Calculated properties

Crystal  System  Functional  Remark  Hf 4f7/2 BE (vs. E_vac of the adsorbate-free surface, one-point calibration to experiment) [eV]
amorphous HfO2 surface with OH at an areal density of 6.7 nm⁻²  surface Hf atom (bonded to 6 O, and to O of the adsorbate; 3.0 Å below the adsorbate-free surface's top heavy atom) beside intact adsorbed BuOH, surface concentration Γ = 0.84 nm⁻²  PBEsol ΔSCF on r2SCAN+rVV10 geometries  its lab check passed, but had no case like this; one small patch, and a learned potential made the glass; its calibration, in a metal, may not carry over; less sure for a transition metal in a compound  20.58